Simulation summary

Task: estimate the DFT (r2SCAN) result for Y6CoRh5 (Cmmm).
Answer: product of resistivity and electron mean free path along the least favourable axis 34.0 ×10⁻¹⁶ Ω m² and charge-current spin polarization Pj -5 %

Task: estimate the DFT (r2SCAN) result for tetragonal Rh9W2Mg (P4/mmm).
Answer: product of resistivity and electron mean free path along the least favourable axis 15.0 ×10⁻¹⁶ Ω m²

Q: What does DFT (r2SCAN) give for orthorhombic Al9Nb2Y3 (Immm)?
A: The product of resistivity and electron mean free path along the least favourable axis is 50.6 ×10⁻¹⁶ Ω m².

Task: estimate the DFT (r2SCAN) result for orthorhombic GaRh2Zr2 (Immm).
Answer: product of resistivity and electron mean free path along the least favourable axis 19.2 ×10⁻¹⁶ Ω m²

Q: What does DFT (r2SCAN) give for trigonal Sn2NbTi3 (P-3m1)?
A: The product of resistivity and electron mean free path along the least favourable axis is 36.6 ×10⁻¹⁶ Ω m².

Q: What does DFT (r2SCAN) give for Ta3Rh3Pd2 (Pmmm)?
A: The product of resistivity and electron mean free path along the least favourable axis is 17.8 ×10⁻¹⁶ Ω m².

Task: estimate the DFT (r2SCAN) result for Y2Au3In5 (Cmc21).
Answer: product of resistivity and electron mean free path along the least favourable axis 67.5 ×10⁻¹⁶ Ω m²

Q: What does DFT (r2SCAN) give for monoclinic CuPd3La3 (C2/m)?
A: The product of resistivity and electron mean free path along the least favourable axis is 24.7 ×10⁻¹⁶ Ω m².

Task: estimate the DFT (r2SCAN) result for tetragonal Pd3RhTi4 (P4/mmm).
Answer: product of resistivity and electron mean free path along the least favourable axis 16.8 ×10⁻¹⁶ Ω m²

Q: What does DFT (r2SCAN) give for monoclinic Fe2La3Si4 (C2/m)?
A: The product of resistivity and electron mean free path along the least favourable axis is 82.3 ×10⁻¹⁶ Ω m².

Q: What does DFT (r2SCAN) give for Ca2BiIrO6 (P21/c)?
A: The product of resistivity and electron mean free path along the least favourable axis is 52.5 ×10⁻¹⁶ Ω m².

Q: What does DFT (r2SCAN) give for tetragonal Mn3CrV2 (P4/mmm)?
A: The product of resistivity and electron mean free path along the least favourable axis is 15.5 ×10⁻¹⁶ Ω m² and the charge-current spin polarization Pj is 95 %.

Task: estimate the DFT (r2SCAN) result for ZrCu4Zn4 (I4/mmm).
Answer: product of resistivity and electron mean free path along the least favourable axis 17.3 ×10⁻¹⁶ Ω m²

Q: What does DFT (r2SCAN) give for tetragonal SnAu4Sr5 (P4/mmm)?
A: The product of resistivity and electron mean free path along the least favourable axis is 35.7 ×10⁻¹⁶ Ω m².

Q: What does DFT (r2SCAN) give for orthorhombic Ta2ZrC2 (Immm)?
A: The product of resistivity and electron mean free path along the least favourable axis is 27.5 ×10⁻¹⁶ Ω m².

Q: What does DFT (r2SCAN) give for rhombohedral Ga4RuNi2La (R-3m)?
A: The product of resistivity and electron mean free path along the least favourable axis is 37.7 ×10⁻¹⁶ Ω m².

Q: What does DFT (r2SCAN) give for orthorhombic Cu6ZrY (Pmm2)?
A: The product of resistivity and electron mean free path along the least favourable axis is 18.9 ×10⁻¹⁶ Ω m².

Task: estimate the DFT (r2SCAN) result for CaMg2Ni (Cmcm).
Answer: product of resistivity and electron mean free path along the least favourable axis 17.4 ×10⁻¹⁶ Ω m²

Q: What does DFT (r2SCAN) give for Ti4GeC2Bi (P-6m2)?
A: The product of resistivity and electron mean free path along the least favourable axis is 43.9 ×10⁻¹⁶ Ω m².

Q: What does DFT (r2SCAN) give for HfZr2Fe9 (R-3m)?
A: The product of resistivity and electron mean free path along the least favourable axis is 27.0 ×10⁻¹⁶ Ω m² and the charge-current spin polarization Pj is 8 %.

Task: estimate the DFT (r2SCAN) result for orthorhombic AgPd2La (Pmmn).
Answer: product of resistivity and electron mean free path along the least favourable axis 30.3 ×10⁻¹⁶ Ω m²

Q: What does DFT (r2SCAN) give for hexagonal ZnAuAc (P6_3/mmc)?
A: The product of resistivity and electron mean free path along the least favourable axis is 16.9 ×10⁻¹⁶ Ω m².

Task: estimate the DFT (r2SCAN) result for orthorhombic Zn4Au4Ca3 (Immm).
Answer: product of resistivity and electron mean free path along the least favourable axis 18.6 ×10⁻¹⁶ Ω m²

Task: estimate the DFT (r2SCAN) result for Mn2PuSe4 (Cmcm).
Answer: product of resistivity and electron mean free path along the least favourable axis 59.0 ×10⁻¹⁶ Ω m² and charge-current spin polarization Pj 100 %